wz-ZnO with La and compensating vacancies on 8.33% and 4.17% of the cation lattice sites, respectively, unstressed single-domain crystal, disorder represented by a single Zn₄₂La₄O₄₈ quasirandom cell
functional: r²SCAN+rVV10
remark: not checked against measurements
elastic modulus C11: 177 GPa
elastic modulus C12: 110 GPa
elastic modulus C13: 98 GPa
elastic modulus C33: 195 GPa
elastic modulus C44: 30 GPa

amorphous Si3N4 with 4.3 NH2 and 4.3 NH per nm², etch step (*N)3Si(NH2) + H2O(g) → (*N)2Si(NH2)(OH) + *NH (H2O breaking the Si-N back bond), at the Si that starts bonded to N at 1.72, N at 1.75, N at 1.77 and N at 1.77 Å, whose 1.77 Å bond breaks, 1.16 nm² cell
functional: transition-state theory on HSE06-D3(BJ)//r²SCAN+rVV10
remark: r2SCAN+rVV10 missed its lab check on barriers; a lower path may exist; its edge-sharing tetrahedra may be unusually reactive; one patch of a glass that a learned potential made; one site of one small amorphous model; the surface is metastable, as it has a lower form
log10 of the reaction rate per free site in s⁻¹ from the gas phase at 1 Torr and 25 °C: -28.5
log10 of the reaction rate per free site in s⁻¹ from the gas phase at 1 Torr and 250 °C: -15.7
log10 of the reaction rate per free site in s⁻¹ from the gas phase at 1 Torr and 600 °C: -8.8
log10 of the rate constant in s⁻¹ for reaction from the adsorbed state at 25 °C: -28.1
log10 of the rate constant in s⁻¹ for reaction from the adsorbed state at 250 °C: -11.0
log10 of the rate constant in s⁻¹ for reaction from the adsorbed state at 600 °C: -1.9

a rearranged form of amorphous InGaZnO4 with OH, after replacing 0.9 OH per nm² by Cl, 1.16 nm² cell
functional: RPBE//r²SCAN+rVV10
remark: one patch of a glass that a learned potential made
vacuum level offset between the modified and unmodified surfaces (modified minus unmodified), referenced to the bulk-like region of the slab: 0.50 eV

pristine Ru(0001), ordered monolayer of the sulfonic acid C18H38O3S (R-SO3H → RSO3* + ½ H2, R = octadecyl), packing density 3.97 molecules/nm², 1 per supercell
functional: rev-vdW-DF2
number of gauche defects in the tails: 0 per cell
average number of molecule–surface bonds: 3 per molecule
mean bonding distance between oxygen in the molecule and ruthenium in the surface: 2.22 Å

aqueous half-reaction [Cu(C4H13N3)(H2O)2]²⁺ + e⁻ ⇌ [Cu(C4H13N3)(H2O)]⁺ + H2O, ligand, in any protonation state: diethylenetriamine
functional: ωB97M-V/SMD//B3LYP-D4 with 12 explicit outer waters
remark: the method's mean absolute error on like measurements is 0.19 V
standard half-cell reduction potential versus SHE: -0.41 V

zinc oxide (ZnO), silicon-for-zinc substitution (Si(Zn)), q = +2
functional: r2SCAN
avg. Bader charge (4 O sites, 1.7 Å from defect center): -1.49 e
avg. Bader charge (3 Zn sites, 3.2 Å from defect center): 1.28 e
Bader charge on a single O atom at 3.2 Å from the defect centre: -1.27 e
avg. Bader charge (9 Zn sites, 3.3 Å from defect center): 1.28 e

m-zirconium dioxide, interstitial zirconium (Zrᵢ), charge -1, spin 1/2, about C1 symmetry, nucleus: Zr with 7 O at 2.04 to 2.34 Å, 4.19 Å from the atom with the most spin
functional: PBEsol on HSE06 geometries
remark: hardly checked against measurements for such a metal; the orbital term is left out, and may be large; the isotropic part lacks core polarization
anisotropic component (A∥ − A_iso)/2 of the ⁹¹Zr hyperfine tensor: 0.62 MHz

cubic Sc₄Ir₇Si₆ (Im3̄m, No. 229), crystal structure from r2SCAN
functional: r²SCAN+SOC + Boltzmann transport with a constant mean free path
remark: not checked against measurements
three-axis-averaged transverse orbital Δρ/ρ(0) at Bℓ = 100 T nm (ℓ the mean free path): 0.45 %
three-axis-averaged transverse orbital Δρ/ρ(0) at Bℓ = 1000 T nm (ℓ the mean free path): 20 %
three-axis-averaged longitudinal orbital magnetoresistance at Bλ = 100 T·nm: 0.33 %
three-axis-averaged longitudinal orbital magnetoresistance at Bλ = 1000 T·nm: 13 %